Simulation summary

| Formula | Space group | System | Theory | Remark | Result |
|---|---|---|---|---|---|
| HfS3 | P21/m | Cr substituting for S (site 2 of 3), 1 in 24 | vdW-DF | doubtful: the moment doesn't fit the electron count, so bands are partly filled on this k-mesh | computed gap between filled and empty levels 0.000 eV |
| In2Ga4PSb5 | P3m1 | neutral Sb-on-Ga antisite (site 2 of 4), 48-atom cell | vdW-DF3-opt2 | - | computed gap between filled and empty levels 0.000 eV |
| Cd₇Se₃Te₄ | R3m | - | DFT-PBEsol | - | computed gap between filled and empty levels 0.164 eV |
| In₄Ga₂As₃Sb₃ | P3m1 | - | vdW-DF-cx | - | computed gap between filled and empty levels 0.000 eV |
| Zn2SnSe4 | I-4 | V substituting for Sn, 1 in 5 | DFT-PBEsol | - | computed gap between filled and empty levels 0.065 eV |
| Bi₃Sb₃O₃AsS₅ | Cmm2 | pair in the middle configuration | HSE06+D3(BJ) | - | computed gap between filled and empty levels 0.000 eV |
| In₃Ga₄P₇ | R3m | Sn atom occupying a Ga lattice site (site 4 of 4), 1 out of 12 | DFT-HSE06 | - | computed gap between filled and empty levels 0.000 eV |
| ordered In₀.₂₅Ga₀.₇₅N | Pmm2 | neutral vacant Ga site (site 1 of 2), periodic cell with 32 atoms | DFT-HSE06 | - | computed gap between filled and empty levels 0.846 eV; net spin moment of the cell 3 μB; largest spin moment on one atom 0.685 μB |
| CsH₆AsC₂Se₂ | C2/c | Si atom occupying an As lattice site, 1 out of 4 | evGW0@r²SCAN | - | computed gap between filled and empty levels 3.211 eV |
| IrAl3 | P42/mnm | - | optB88-vdW | - | computed gap between filled and empty levels 0.000 eV |
| Ca₂Ta₂O₇ | Fd3̄m | Bi atom occupying a Ta lattice site, 1 out of 8 | DFT-HSE06 | - | computed gap between filled and empty levels 2.175 eV |
| In₃GaAs₂Sb₂ | Pmm2 | Al atom occupying an In lattice site (site 2 of 2), 1 out of 12 | r²SCAN+SOC | - | computed gap between filled and empty levels 0.030 eV |
| Mg₃Zn₃S₄Se₂ | P3m1 | P atom occupying a S lattice site (site 3 of 4), doped with 6.25% phosphorus | HSE12 | - | computed gap between filled and empty levels 0.000 eV |
| wolframite-type ScTaO₄ | P2/c | C atom occupying an O lattice site (next to 2 Sc and 1 Ta), 1 out of 16 | DFT-r2SCAN | - | computed gap between filled and empty levels 1.401 eV |
| Sb₂Se | P3̄m1 | - | r²SCAN0 | - | computed gap between filled and empty levels 0.000 eV |
| orthorhombic CsH₂AsO₄ | - | Cl atom occupying an O lattice site (site 1 of 2), 1 out of 16 | M06-SX | - | computed gap between filled and empty levels 2.168 eV; net spin moment of the cell 1 μB; largest spin moment on one atom 0.270 μB |
| MnHfF₆ | R3̄ | Nb atom occupying a Hf lattice site, 1 out of 4 | DFT-HSE06 | - | computed gap between filled and empty levels 2.334 eV; net spin moment of the cell 21 μB; largest spin moment on one atom 4.489 μB |
| Y₂VO₅ | C2/c | Ta atom occupying an Y lattice site (6-fold site), 1 out of 8 | HISS | - | computed gap between filled and empty levels 3.296 eV; net spin moment of the cell 6 μB; largest spin moment on one atom 1.552 μB |
| Ga₅Al₃As₂Sb₆ | Pm | neutral antisite Ga on the Sb sublattice (site 6 of 6), periodic cell with 32 atoms | DFT-HSE06 | - | computed gap between filled and empty levels 0.000 eV |
| ordered SnSe₀.₂₅Te₀.₇₅ | P2/c | - | DFT-HSE06 | - | computed gap between filled and empty levels 0.018 eV |
| betaII-Li₂MnSiO₄ | - | Fe atom occupying a Mn lattice site, 1 out of 4 | RS-DDH | - | computed gap between filled and empty levels 4.818 eV; net spin moment of the cell 19 μB; largest spin moment on one atom 4.297 μB |
| ordered Ge₀.₇₅Si₀.₂₅ | Pm | C atom occupying a Ge lattice site (site 3 of 12), 1 out of 24 | DFT-HSE06 | - | computed gap between filled and empty levels 0.184 eV |
| Hg4SSe3 | Pmm2 | P substituting for Se (site 1 of 2), 1 in 12 | DFT-HSE06 | - | computed gap between filled and empty levels 0.000 eV |
| NbTe4 | C2/c | Fe substituting for Nb, 1 in 6 | DFT-HSE06 | doubtful: the moment doesn't fit the electron count, so bands are partly filled on this k-mesh | computed gap between filled and empty levels 0.000 eV; net spin moment of the cell 4.5 μB; largest spin moment on one atom 3.428 μB |
| Y2SiMoO8 | C2 | neutral Mo interstitial, 24-atom cell | DFT-HSE06 | - | computed gap between filled and empty levels 1.539 eV; net spin moment of the cell 2 μB; largest spin moment on one atom 1.078 μB |
| Si₇GeSn₆ | Imm2 | Bi atom occupying a Sn lattice site (site 6 of 6), 1 out of 12 | DFT-PBEsol | - | computed gap between filled and empty levels 0.000 eV |
| W3MoS2Te6 | Pmm2 | Sb substituting for W (site 3 of 3), 1 in 6 | DFT-HSE06 | - | computed gap between filled and empty levels 0.000 eV |
| Na₂Li₂NpO₅ | Cm | Pb atom occupying a Na lattice site (site 1 of 2), 1 out of 8 | MS1 | - | computed gap between filled and empty levels 0.000 eV |
| In7GaAs5Sb3 | R3m | neutral As interstitial, 48-atom cell | PBE0 | - | computed gap between filled and empty levels 0.000 eV |
| Sn2Ge3Si7 | Pm | neutral Ge vacancy (site 3 of 3), 24-atom cell | DFT-HSE06 | - | computed gap between filled and empty levels 0.000 eV |
| Bi4V2O11 | P-1 | Zr substituting for Bi (site 2 of 2), 1 in 8 | DFT-PBEsol | - | computed gap between filled and empty levels 0.000 eV |
| In₆Ga₂P₂As₅Te | P3m1 | distant dopant pair | SG4 | - | computed gap between filled and empty levels 0.000 eV |